Calculated properties

According to DFT-LDA, WRuCoPt (space group Pmmm) has an average DOS within approximately ±0.2 eV of the Fermi level of 0.889 states/eV per atom, an average Fermi velocity of 2.943 10⁵ m/s and a largest local magnetic moment (spin contribution) of 0.000 Bohr magnetons.

According to DD-RSH-CAM, Ca3PbS4 (space group P4/mmm) (at 8 GPa) has a calculated bandgap energy of 1.43 eV.

According to GGA-PBEsol, Cd2Pd3Si (space group R-3m) has a volume of 16.1 Å³ per atom.

At the PET-OMat-S (machine-learned potential) level, CaMg3H4N4 (space group P2) shows a VRH shear modulus G of 34.85 GPa, a modulus of elasticity (Hill average) of 90.03 GPa, a max. Γ phonon freq. (computed cell) of 3165 cm⁻¹, a ν (Hill average) of 0.292, an aggregate compressional wave velocity V_P of 7.304 km/s and a S-wave velocity of the polycrystalline material of 3.961 km/s.

According to r²SCAN, RaN2 (space group C2/c) has a frequency of the lowest Γ-point optical mode (negative values denote imaginary frequencies) of 66.12 cm⁻¹.

At the r2SCAN+D3(BJ)-ATM level, YAlGa (space group P-6m2) shows a ΔH_f of -0.67 eV/atom.

At the PET-MAD-S 1.6 (machine-learned potential) level, PbMg4SeTe4 (space group I4/mmm) shows a volume of 27.0 Å³ per atom.

At the HSE level, YZrIr2Al (space group I-4m2) (+1.2% strain applied along the [001] axis) (remark: without LO-TO splitting) shows a highest Γ-point phonon frequency of 347 cm⁻¹.

According to optB88-vdW, Sr2IrCu (space group R3m) has an average DOS within approximately ±0.2 eV of the Fermi level of 0.536 states/eV per atom and an average Fermi velocity of 2.480 10⁵ m/s.

According to rVV10, Hf6TeSe3 (space group Amm2) (+1% (001) biaxial strain) has an average DOS within approximately ±0.2 eV of the Fermi level of 0.394 states/eV per atom, a ΔE vs. the undeformed cell of 3.242 meV atom⁻¹ and an average in-plane stress (σ_xx + σ_yy)/2 (tensile > 0) of 2.153 GPa.

According to DFT-LDA, IrCuAl2 (space group Fm-3m) has a calculated bandgap energy of 0.00 eV.

According to HSE, Ni2AgAl3 (space group P4/mmm) has an average DOS within approximately ±0.2 eV of the Fermi level of 0.235 states/eV per atom.